First-principles data

## Hf2Se4IBr3 (P1, No. 1)
vdW-DF-cx results
remark: doubtful: it includes the strain energy of another functional's geometry
energy relative to the composition-weighted average of HfSe2I2 and HfSe2Br2 in their C2/m forms: 6.637 meV per atom